We ran r²SCAN ΔSCF on r²SCAN+rVV10 geometries on an N atom (in C8H25N4Zr; bonded to H, 2 C and Zr; donating an H bond to O) of reacted Zr(NMe2)4 (turned into C8H25N4Zr (with H from the slab, on O)) on Si(100)-(2×1), with one OH and one H on each dimer, and every OH on the same side of the row (coverage 0.85 per nm²) (remark: not checked against measurements; other products may be lower) and found that its core-level N 1s binding-energy shift (relative to N bonded to 2 C and Zr in gaseous Zr(NMe2)4) is 1.45 eV, its initial-state part of the N 1s shift (relative to N bonded to 2 C and Zr in gaseous Zr(NMe2)4) is 1.86 eV and its final-state (screening) part of the N 1s shift (relative to N bonded to 2 C and Zr in gaseous Zr(NMe2)4) is -0.41 eV. We ran PBEsol ΔSCF on r²SCAN geometries on Ti on Si's site next to interstitial H in beta-Si3N4 (P63/m) (charge +1, atom: N with 1 H at 1.07 Å, 2 Si at 1.78 to 1.79 Å and 1 Ti at 2.00 Å, 1.1 Å from the defect) (remark: such values missed their lab check) and found that its core-level N 1s binding-energy shift (relative to the same site in the perfect crystal) is 1.48 eV and its core-level N 1s binding-energy shift (relative to the mean over N's sites in the perfect crystal) is 1.20 eV. We ran r²SCAN ΔSCF on the hydrogen interstitial paired with gallium-site tin in α-GaN (charge 0, atom: N with 4 Ga at 1.92 to 1.97 Å, 2.3 Å from the defect) (remark: such values missed their lab check) and found that its core-level N 1s binding-energy shift (relative to the perfect crystal) is -0.28 eV, its initial-state part of the N 1s shift (relative to the perfect crystal) is -0.24 eV and its final-state (screening) part of the N 1s shift (relative to the perfect crystal) is -0.04 eV. When an N atom (bonded to 3 Si at 1.74 to 1.82 Å; 1.8 Å from the defect's centre; 1.8 Å into the amorphous Si3N4 from the interface at the N face (000-1) of Al0.25Ga0.75N) at a Si dangling bond (backed by three N) (charge 0; spin moment 1 μB; 1.0 Å into the amorphous Si3N4 from the interface at the N face (000-1) of Al0.25Ga0.75N) in a stack of Al0.25Ga0.75N/Si3N4 heterostructure formed on the polar surfaces of Al0.25Ga0.75N is calculated with r²SCAN ΔSCF on HSE06 geometries (remark: atoms' shifts narrowly missed their lab check; one small model of the interface; the mean of any spin-split line; includes this model's interface dipole), the core-level N 1s binding-energy shift (relative to the mean line inside the Al0.25Ga0.75N without the defect) is 0.44 eV. When an oxygen vacancy defect paired with oxygen-site nitrogen in rutile SnO2 (charge +1, atom: N with 3 Sn at 1.99 to 2.10 Å, part of the defect) is calculated with PBEsol ΔSCF on r²SCAN geometries (remark: such values missed their lab check), the core-level N 1s binding-energy shift (relative to N on O's site at charge -1) is 1.43 eV. When an N atom (in C6H18N3Si; bonded to 2 C and Si) of reacted SiH(NMe2)3 (split into C6H18N3Si (on Al and Ni) and H (on Ni)) on bare NiAl(110) surface (coverage 1.08 per nm²) is calculated with RPBE ΔSCF on r²SCAN+rVV10 geometries (remark: not checked against measurements; other products may be lower; the hole is probably overscreened in this small cell), the core-level N 1s binding-energy shift (relative to N bonded to 2 C and Si in gaseous SiH(NMe2)3, after adding the adsorbate-free surface's work function) is -0.26 eV. We ran PBEsol ΔSCF on r²SCAN geometries on Si on Hf's site next to interstitial N in monoclinic HfO2 (P21/c) (charge +1, atom: N with 2 O at 1.42 to 1.49 Å, 1 Si at 1.80 Å and 2 Hf at 2.79 to 2.93 Å, part of the defect) (remark: such values missed their lab check) and found that its core-level N 1s binding-energy shift (relative to N on O's site at charge -1) is 5.85 eV. We ran r²SCAN ΔSCF on r²SCAN+rVV10 geometries on an N atom (bonded to 2 C, and to Ru of the surface) of intact adsorbed imidazole on bare Ru(0001) (coverage 0.99 per nm²) (remark: not checked against measurements) and found that its core-level N 1s binding-energy shift (relative to N bonded to 2 C in gaseous imidazole, after adding the adsorbate-free surface's work function) is -1.18 eV, its initial-state part of the N 1s shift (relative to N bonded to 2 C in gaseous imidazole, after adding the adsorbate-free surface's work function) is 2.35 eV and its final-state (screening) part of the N 1s shift (relative to N bonded to 2 C in gaseous imidazole, after adding the adsorbate-free surface's work function) is -3.53 eV. We ran RPBE ΔSCF on r²SCAN+rVV10 geometries on an N atom (bonded to 2 H and C) of intact adsorbed aniline on clean (010) face of orthorhombic NiSi (Pnma, shortest axis b) (coverage 0.89 per nm²) (remark: not checked against measurements; the thin slab distorts; the surface is metastable, as it has a lower form) and found that its core-level N 1s binding-energy shift (relative to N bonded to 2 H and C in gaseous aniline, after adding the adsorbate-free surface's work function) is -0.75 eV. We ran RPBE ΔSCF on r²SCAN+rVV10 geometries on an N atom (in C6H14N; bonded to 2 C, and to 2 Mo of the surface) of the adsorbed product of the step SiH3(NiPr2) → SiH3* + NiPr2* on adsorbate-free Mo(110) (coverage 0.89 per nm²) (remark: not checked against measurements; the product may have lower forms) and found that its core-level N 1s binding-energy shift (relative to N bonded to 2 C and Si in gaseous SiH3(NiPr2), after adding the adsorbate-free surface's work function) is -0.96 eV. When an N atom (bonded to 2 Si at 1.61 to 1.64 Å with an angle of 142°; 2.7 Å from the defect's centre; 3.5 Å into the amorphous Si3N4 from the interface at the Ga face (0001) of GaN) at an N vacancy (charge 0; spin moment 1 μB; 5.1 Å into the amorphous Si3N4 from the interface at the Ga face (0001) of GaN) in a stack of GaN/Si3N4 heterostructure formed on the polar surfaces of GaN is calculated with PBEsol ΔSCF on HSE06 geometries (remark: atoms' shifts narrowly missed their lab check; one small model of the interface; the mean of any spin-split line; includes a wider rearrangement of the stack; atoms move off their sites; includes this model's interface dipole), the core-level N 1s binding-energy shift (relative to the mean line inside the GaN without the defect) is -1.79 eV. We ran r²SCAN ΔSCF on r²SCAN+rVV10 geometries on an N atom (bonded to 2 C and Si) of intact adsorbed SiMe2(NMe2)2 on clean C54-TiSi2(001) (coverage 0.64 per nm²) (remark: not checked against measurements; the thin slab distorts; the surface is metastable, as it has a lower form; the hole is probably overscreened in this small cell) and found that its core-level N 1s binding-energy shift (relative to N bonded to 2 C and Si in gaseous SiMe2(NMe2)2, after adding the adsorbate-free surface's work function) is -0.33 eV and its final-state (screening) part of the N 1s shift (relative to N bonded to 2 C and Si in gaseous SiMe2(NMe2)2, after adding the adsorbate-free surface's work function) is -1.81 eV. We ran PBEsol ΔSCF on r²SCAN+rVV10 geometries on an N atom (in C6H17HfN2O2; bonded to 2 C and Hf; one of 2 alike) of the adsorbed product of the step O-Hf(NEtMe)3* + H2O2 → O-Hf(NEtMe)2(OOH)* + HNEtMe (earlier: Hf(NEtMe)4 binds at O-H and loses NEtMe as HNEtMe) on α-cristobalite SiO2(101) slab with single (Q3) silanols at a coverage of 4.9 nm⁻² (coverage 0.61 per nm²) (remark: not checked against measurements; the product may have lower forms) and found that its core-level N 1s binding-energy shift (relative to N bonded to 2 C and Hf in gaseous Hf(NEtMe)4) is 0.07 eV. We ran PBEsol ΔSCF on r²SCAN geometries on interstitial N in zinc-blende GaAs (F-43m) (charge -1, atom: N with 1 As at 1.84 Å and 2 Ga at 1.87 to 1.91 Å, part of the defect) (remark: such values missed their lab check; one k-point can split like atoms by about 0.3 eV) and found that its core-level N 1s binding-energy shift (relative to N on As's site at charge 0) is -1.73 eV. We ran PBEsol ΔSCF on r²SCAN geometries on the nitrogen interstitial paired with the nitrogen interstitial in 4H-SiC (P63mc) (4H polytype, charge 0, on the C site with 4 Si at 1.89 Å, atom: N with 2 C at 1.46 to 1.53 Å and 1 Si at 1.65 Å, part of the defect) (remark: such values missed their lab check) and found that its core-level N 1s binding-energy shift (relative to N on C's site at charge +1) is -1.28 eV. We ran RPBE ΔSCF on r²SCAN+rVV10 geometries on an N atom (bonded to N) of intact adsorbed N2 on adsorbate-free Rh(111) (coverage 1.01 per nm²) (remark: not checked against measurements) and found that its core-level N 1s binding-energy shift (relative to N bonded to N in gaseous N2, after adding the adsorbate-free surface's work function) is -5.90 eV. When an N atom (bonded to 3 C, and to W of the surface) of intact adsorbed NMe3 on adsorbate-free W(110) (coverage 0.88 per nm²) is calculated with RPBE ΔSCF on r²SCAN+rVV10 geometries (remark: not checked against measurements), the core-level N 1s binding-energy shift (relative to N bonded to 3 C in gaseous NMe3, after adding the adsorbate-free surface's work function) is 0.31 eV. We ran HSE06 ΔSCF on r²SCAN geometries on a vacancy of N next to interstitial H in wurtzite AlN (P63mc) (charge +2, atom: N with 5 Al at 1.92 to 2.32 Å, 4.8 Å from the defect) (remark: such values missed their lab check; the H fills the vacancy) and found that its core-level N 1s binding-energy shift (relative to the perfect crystal) is 1.32 eV. We ran PBEsol ΔSCF on r²SCAN+rVV10 geometries on an N atom (bonded to H, and to 3 Si of the surface) of intact adsorbed NH on clean Si-Co-Si trilayer-terminated CoSi2(111) (coverage 0.91 per nm²) (remark: not checked against measurements; a bond of the surface opens) and found that its core-level N 1s binding-energy shift (relative to N bonded to 3 H in gaseous NH3, after adding the adsorbate-free surface's work function) is -1.99 eV. We ran r²SCAN ΔSCF on HSE06 geometries on an N atom (bonded to 1 H at 1.03 Å and 3 Si at 1.81 to 2.06 Å; 4.8 Å from the defect's centre; 3.2 Å into the amorphous Si3N4 from the interface) at an N vacancy (charge +1; 5.8 Å into the amorphous Si3N4 from the interface) in a stack of SiO2-covered Si3N4 (remark: atoms' shifts narrowly missed their lab check; one small model of the interface; atoms move off their sites) and found that its core-level N 1s binding-energy shift (relative to the mean line inside the amorphous Si3N4 without the defect) is 2.50 eV. We ran HSE06 ΔSCF on r²SCAN+rVV10 geometries on an N atom (in C9H24HfN3; bonded to 2 C and Hf; one of 3 alike) of the adsorbed product of the step Ge-H* + Hf(NEtMe)4 → Ge-Hf(NEtMe)3* + HNEtMe on Ge(100)-(2×1), with one H on each dimer atom (coverage 0.78 per nm²) (remark: not checked against measurements; the product may have lower forms) and found that its core-level N 1s binding-energy shift (relative to N bonded to 2 C and Hf in gaseous Hf(NEtMe)4) is -0.20 eV. We ran PBEsol ΔSCF on HSE06 geometries on an N atom (bonded to 1 H at 1.01 Å and 2 Si at 1.69 to 1.76 Å; 1.1 Å into the amorphous Si3N4 from the interface) in a stack of Si3N4 on Si(111) (remark: atoms' shifts narrowly missed their lab check; one small model of the interface) and found that its core-level N 1s binding-energy shift (relative to the mean line inside the amorphous Si3N4) is 0.12 eV, its initial-state part of the N 1s shift (relative to the mean line inside the amorphous Si3N4) is 0.19 eV and its final-state (screening) part of the N 1s shift (relative to the mean line inside the amorphous Si3N4) is -0.07 eV. We ran HSE06 ΔSCF on r²SCAN+rVV10 geometries on an N atom (in H8NSi3; bonded to 3 Si, and to Zn of the surface) of reacted trisilylamine (split into H8NSi3 (on O and Zn) and H (on Ga)) on bare amorphous InGaZnO4 (coverage 0.86 per nm²) (remark: not checked against measurements; one small patch, and a learned potential made the glass; other products may be lower) and found that its core-level N 1s binding-energy shift (relative to N bonded to 3 Si in gaseous SiH3(NSi2H6)) is 0.86 eV. We ran r²SCAN ΔSCF on r²SCAN+rVV10 geometries on an N atom (bonded to N, and to Ir of the surface) of intact adsorbed N2O on adsorbate-free Ir(111) (coverage 0.98 per nm²) (remark: not checked against measurements; at best metastable, as a reacted form is lower) and found that its core-level N 1s binding-energy shift (relative to N bonded to N in gaseous N2O, after adding the adsorbate-free surface's work function) is -5.57 eV, its initial-state part of the N 1s shift (relative to N bonded to N in gaseous N2O, after adding the adsorbate-free surface's work function) is -0.29 eV and its final-state (screening) part of the N 1s shift (relative to N bonded to N in gaseous N2O, after adding the adsorbate-free surface's work function) is -5.28 eV.